Computed values

Calculations on the etch step H(g) → H (on its neighbour Si), with the surface's Si-Si parted (the first reaction of H• near the Si-Si dimer bond of (*O)(*Si)(*SiH)SiH; O inserted in one of its back bonds) on Si(100)-(2×1) slab fully H-capped at the dimers, one H per dimer atom (surface unit cell of 1.18 nm²) with r2SCAN+rVV10 (remark: this method missed its lab check on barriers; another bond may react more easily; no saddle was found; semilocal DFT tends to lower or remove radicals' barriers) yield an activation barrier (from the start of the path) of 0.00 eV. Calculations on the etch step (*O)2SiF2 + H(g) → (*O)SiHF2 + *O• (H• breaking the Si-O back bond, from the Si side; once the site has reacted with 1 HF) on α-cristobalite SiO2(101) with 4.9 ≡Si-OH per nm² (one OH per surface Si bearing it) (surface unit cell of 1.63 nm²) with HSE06-D3(BJ)//r2SCAN+rVV10 (remark: this method missed its lab check on barriers; semilocal DFT tends to lower or remove radicals' barriers) yield an activation barrier (from the adsorbed state) of 2.53 eV, a transition-state energy (relative to the separated reactants) of 2.49 eV, a reverse barrier of 0.66 eV and an overall barrier (largest rise from any state to a later one) of 2.53 eV.